Within r²SCAN, the lanthanum palladium boride La2Pd6B in P-3m1 is found to have an interband ε2 (0.5 eV) of 16, an interband ε2 (0.75 eV) of 19, an interband ε2 (1 eV) of 23, an interband ε2 (1.25 eV) of 19, an interband ε2 (1.5 eV) of 18 and an interband ε2 (2 eV) of 16.